Within PBEsol ΔSCF on r²SCAN+rVV10 geometries, an O atom (in Cl2HMoO; bonded to Mo) of reacted MoO2Cl2 (split into Cl2HMoO (with H from the slab, on Si) and O (on Si)) on Si(100)-(2×1), with one H on each dimer atom (coverage 0.85 per nm²) (remark: not checked against measurements; other products may be lower; less sure, as electrons probably drifted into a level that the hole pulls down) is found to have a core-level O 1s binding-energy shift (relative to O bonded to Mo in gaseous MoO2Cl2) of -2.53 eV. gaseous BiH3 (name: bismuth trihydride) was studied in B2GP-PLYP-D3(BJ)//ωB97X-D3(BJ) (remark: not checked against measurements; the ion is at best metastable), where its adiabatic electron affinity equals -0.44 eV and its anion vertical detachment energy equals 0.64 eV. Within r²SCAN, an In atom (bonded to 4 O and 2 H; to 5 O without the defect; 1.84 Å from the defect) at an O vacancy holding two H (charge 0; as two H on metals; the missing O was bonded to 1 In, 1 Ga and 2 Zn; nearest metals In at 1.9 Å, Ga at 2.0 Å, Zn at 2.1 Å, Zn at 2.2 Å and Zn at 3.6 Å) in amorphous In-Ga-Zn oxide (In:Ga:Zn = 2:1:1) (remark: such values missed their lab check, which had only other elements; a learned potential made the glass) is found to have a quadrupole coupling C_Q of ¹¹⁵In of -217 MHz and a field-gradient asymmetry η of 0.52. Within r²SCAN, the Mg interstitial (Mg(i)) in cubic Dy2O3 (remark: this charge state isn't settled) is found to have a Bader charge of the Mg atom (defect charge +2) of 1.71 e and a Bader charge of the Mg atom (defect charge -1) of 1.73 e.